SnSi3C4 in P-43m, -1.6% uniaxial strain along [111] | DFT-PBE | hole mass (harmonic mean over directions) 0.637 m_e | energy relative to the unstrained cell 4.039 meV/atom | uniaxial stress, positive in tension -6.859 GPa
orthorhombic B₃NP₂ in Imm2, biaxially strained by +2% in the (100) plane | GFN1-xTB (tight binding) | hole mass (harmonic mean over directions) 0.328 m_e | energy relative to the unstrained cell 12.75 meV/atom | mean in-plane stress, positive in tension 10.13 GPa